rev-vdW-DF2 run on EtCpH adsorbed on Ru(0001), EtCpH: 1-ethylcyclopentadiene (remark: this method missed its lab check) finished: ΔE_ads (negative for stable adsorption) = -2.46 eV, ΔE_form (ref. CH4(g) and H2(g)) = 4.65 eV
RPA@PBEsol//r2SCAN+rVV10 run on H2S adsorbed on Ge(100)-(2×1), with one OH and one H on each dimer, and every OH on the same side of the row, coverage 0.78 per nm², intact (remark: not checked against measurements) finished: binding energy to the surface (negative if bound) = -0.33 eV
rev-vdW-DF2 run on adsorbed HfI4 on bare Ir(111), molecularly adsorbed at 0.98 per nm² (remark: the same calculation in r2SCAN+rVV10 missed its lab check; partly dissociated, with a bond stretched by over 18%; at best metastable, as a reacted form is lower in r2SCAN+rVV10) finished: binding energy to the surface (negative if bound) = -3.70 eV
ωB97M-V//r2SCAN+rVV10 run on CF3 adsorbed on bare α-Al2O3(0001), coverage 0.73 per nm², intact (remark: not checked against measurements) finished: binding energy to the surface (negative if bound) = -0.41 eV
r2SCAN+rVV10//rev-vdW-DF2 run on MoCl5 adsorbed on Mo/N-terminated β-Mo2N(001) (remark: the same calculation in rev-vdW-DF2 missed its lab check; may include the slab's own magnetism) finished: ΔE_ads (negative for stable adsorption) = -7.54 eV, formation energy referenced to solid Mo and gas-phase HCl and H2 = -8.31 eV
HSE06-D3//r2SCAN+rVV10 run on GeH4/m-ZrO2(-111) adsorption system, fluorinated surface with 18.0 fluorine atoms/nm², molecularly adsorbed at 0.75 per nm² (remark: not checked against measurements; the surface is metastable, as it has a lower form) finished: binding energy to the surface (negative if bound) = -0.39 eV
r2SCAN+rVV10 run on atomic O adsorbed on α-quartz SiO2(0001) with 9.7 F per nm², coverage of 0.70 nm⁻² (remark: not checked against measurements; a bond of the surface opens) finished: binding energy to the surface (negative if bound) = -1.02 eV, energy of adsorption from half an isolated O2 molecule = 1.81 eV
RPBE-D3//r2SCAN+rVV10 run on HfCp(NMe2)3 adsorbed on amorphous InGaZnO4 with 6.9 OH per nm², molecularly adsorbed at 0.86 per nm² (remark: not checked against measurements; one small patch, and a learned potential made the glass; the surface is metastable, as it has a lower form) finished: binding energy to the surface (negative if bound) = -2.22 eV
r2SCAN+rVV10 run on F2 on mono-Cl-terminated Si(100)-(2×1), both dimer atoms carrying one Cl each, molecularly adsorbed at 0.85 per nm² (remark: not checked against measurements; at best metastable, as a reacted form is lower in r2SCAN+rVV10) finished: binding energy to the surface (negative if bound) = -0.13 eV
rev-vdW-DF2//r2SCAN+rVV10 run on HNEt2 adsorbed on hydroxylated monoclinic HfO2(-111), with 2.3 terminal OH and 2.3 bridging OH per nm², coverage 0.76 per nm², intact (remark: not checked against measurements) finished: binding energy to the surface (negative if bound) = -1.31 eV
rev-vdW-DF2//r2SCAN+rVV10 run on SiMe3Cl adsorbed on fluorinated rutile TiO2(110), with 5.2 terminal F and 5.2 bridging F per nm², molecularly adsorbed at 0.87 per nm² (remark: not checked against measurements; depends on the slab's thickness; the surface is metastable, as it has a lower form) finished: binding energy to the surface (negative if bound) = -0.30 eV
HSE06-D3//r2SCAN+rVV10 run on SiF4 adsorption complex on Si0.5Ge0.5(100)-(2x1) at an hydrogen coverage of one atom per dimer atom, molecularly adsorbed at 0.82 per nm² (remark: not checked against measurements; one random arrangement of the alloy) finished: binding energy to the surface (negative if bound) = -0.28 eV